Simulation summary

## KTlMnSnI6 in R3, rhombohedral
PET-OMat-S (machine-learned potential) results
volume: 41.9 Å³/atom